Computed values

1. Te-substituted 4H-SiC (P63mc, 6.25% of Si atoms replaced, dopant density 3.0×10²¹ cm⁻³), dopants: neutral and periodic, site: quasi-cubic, neighbors: 4 C, lattice: undoped r2SCAN, site symmetry: m, SOC: off: LAK on r2SCAN geometries (remark: not checked against measurements; its carriers are neither clearly free nor bound; the conduction band edge is ill-defined) shift on doping of the fourth-lowest level into which the conduction band edge splits 0.041 eV, spectral weight of the fourth-lowest level into which the conduction band edge splits 19 %
2. gas-phase oxidative addition WCp2 + NH3 → WH(NH2)Cp2: ωB97X-D3(BJ) activation entropy at 298 K and 1 bar (from separated reactants, singlet path) -167.8 J/(mol K), zero-point contribution to the activation enthalpy (from separated reactants, singlet path) 0.8 kJ/mol
3. unsupported (112) nanosheet comprising 8 cationic layers of t-Hf₀.₅Zr₀.₅O₂ (P42/nmc), Miller indices referred to a 3.6 × 3.6 × 5.2 Å cell, alternating Hf and Zr planes, 2 H₂O adsorbed per 37 Å² cell on each surface: r2SCAN+rVV10 (remark: not checked against measurements; it may have no barrier to the lower form; only metastable) mean cation Bader charge in cation layer 1 (counted from the surface, mean of both faces) 2.66 e, mean cation Bader charge in cation layer 2 (counted from the surface, mean of both faces) 2.65 e, mean cation Bader charge in cation layer 3 (counted from the surface, mean of both faces) 2.69 e, mean cation Bader charge in cation layer 4 (counted from the surface, mean of both faces) 2.68 e
4. amorphous In-Ga-Zn oxide (In:Ga:Zn = 3:1:1), O atom (bonded to 4 Zn; 3.02 Å from the defect) at an O vacancy (charge 0; the missing O was bonded to 1 In and 3 Zn; nearest metals In at 1.2 Å, Zn at 2.0 Å, Zn at 2.4 Å, Zn at 2.8 Å and Zn at 3.3 Å): HSE06 on r2SCAN geometries (remark: such values missed their lab check; a learned potential made the glass; the sign means little, as η is near 1) quadrupole coupling C_Q of ¹⁷O -0.93 MHz
5. Cu (Fm-3m), interstitial N, most stable site, N next to 6 Cu, N taken from N2 gas: DFT (r2SCAN) (remark: this method missed its lab check on heats of solution) solution energy (without zero-point energy) 1.97 eV, solution energy (with zero-point energy) 1.99 eV
6. amorphous SiO2 with 4.1 OH per nm², C atom (in a molecule with no bond to the surface; bonded to 3 H and C; C-C 1.52 Å; one of 2 alike) of intact adsorbed Zr(NEtMe)4, coverage 0.69 per nm²: HSE06 ΔSCF on r2SCAN+rVV10 geometries (remark: not checked against measurements; one small patch, and a learned potential made the glass; the surface is metastable, as it has a lower form; at best metastable, as a reacted form is lower) core-level C 1s binding-energy shift (relative to C bonded to 3 H and C in gaseous Zr(NEtMe)4) 0.04 eV
7. Cl transfer to the surface (SiCl₄* → SiCl₃* + Cl*) on the Si-terminated (112) slab of tetragonal MoSi₂ with a preadsorbed O layer of 12.1 atoms nm⁻², surface cell area 1.24 nm²: harmonic transition-state theory on RPBE//rev-vdW-DF2 (remark: the surface itself rearranges; the layer has a lower arrangement that the search missed; may include a further rebuilding of the surface; the reactant is unbound in this method, so this means little) log10 of the forward rate constant in s⁻¹ (200 °C) -1.4, log10 of the forward rate constant in s⁻¹ (300 °C) 1.1, log10 of the forward rate constant in s⁻¹ (400 °C) 2.9
8. gas-phase addition reaction of RuOF₄ with HCl giving Ru(OH)ClF₄: PBE0-D3(BJ)//ωB97X-D3(BJ) (remark: not checked against measurements; spin-contaminated) activation enthalpy at 298 K (from separated reactants, triplet path) 95.4 kJ/mol
9. a C dangling bond (backed by three Si) near the interface of SiO2 on the polar faces of 4H-SiC, 0.8 Å into the 4H-SiC from interface 2, the C face, (000-1), of 4H-SiC against SiO2, total charge 0, reaction: C-H + H′2 → C-H′ + HH′: DFT (r2SCAN) (remark: one path at one site in one model; the same calculation in HSE06 missed its lab check) energy of the initial state relative to the neutral passivated site alone and H2 in the gas 0.06 eV, energy of the transition state relative to the neutral passivated site alone and H2 in the gas 3.65 eV, energy of the final state relative to the neutral passivated site alone and H2 in the gas 0.06 eV
10. amorphous InGaZnO₄ with a surface OH density of 6.9 nm⁻², Mg atom (in HMgO; bonded to O, and to 3 O of the surface) of the adsorbed product of the step O-Mg(C5H5)* + H2O → O-Mg(OH)* + CpH (earlier: MgCp2 binds at O-H and loses Cp as CpH), adsorbate coverage of 0.86 per nm²: r2SCAN ΔSCF on r2SCAN+rVV10 geometries (remark: its lab check passed, but had no case like this; one small patch, and a learned potential made the glass; the surface is metastable, as it has a lower form; its calibration, in a metal, may not carry over; the product may have lower forms) core-level Mg 2p3/2 binding energy (from the vacuum level of the adsorbate-free surface, calibrated to one measured line) 55.68 eV
11. dissociation of adsorbed cyclo[C(CH₃)CH₂CH₂CH₂CH₂CH₂] into cyclo[C(CH₃)CH₂CH₂CH₂CH₂CH]* and H* on Mo(110): optB88-vdW//rev-vdW-DF2 (remark: the same calculation in rev-vdW-DF2 missed its lab check) activation barrier from the adsorbed reactant 0.20 eV
12. zinc-blende InP (F-43m), vacancy of In, charge 0, spin 1/2, about Cs symmetry, nucleus: P with 4 In at 2.54 to 2.62 Å, 6.15 Å from the atom with the most spin, mean of 2 alike: hybrid DFT (HSE06) (remark: a lower, rearranged state exists; the state is in doubt; the isotropic part lacks core polarization) principal ³¹P hyperfine value (smallest in size) 138 MHz, principal ³¹P hyperfine value (middle in size) 140 MHz, principal ³¹P hyperfine value (largest in size) 166 MHz